compound  space group  case  theory  substitutional energy [eV]
SiSn  R3m  As substituting for Sn (next to 4 Sn), 1 in 16  PBEsol  -0.10